First-principles data

At the r2SCAN+U shifted to the HSE06 gap level, CaMg6VO8 in P4/mmm shows an onset of direct absorption at 1 per μm of 4.60 eV, a calculated onset above band gap of 1.69 eV, an onset of direct absorption at 10 per μm of 4.68 eV, a direct absorption at 589 nm of 0.00 per μm and an efficiency of an ideal solar cell 0.5 μm thick by direct absorption of 0.1 %.

At the HSE06 level, 1T-lithium vanadium disulfide shows a calculated band gap of 1.44 eV.